First-principles data

r²SCAN gives Co7PtB (F-43m) a cell volume per atom of 10.8 Å³/atom.
r2SCAN+U predicts that monoclinic Ni6FeO7 (No. 5) has a maximum local moment m_max of 3.33 μ_B, a saturation magnetic polarisation J_s of 0.00 T and a min(E_non-FM) − E_FM of -100 meV per magnetic atom.
r2SCAN+rVV10 predicts that triclinic LaMg2AsS5 (No. 2) has a computed E_g of 1.96 eV.
r2SCAN+rVV10 gives ZrSnO3 (R-3c) a calculated density of 6.23 g/cm³ and an atomization energy per atom of 6.20 eV per atom.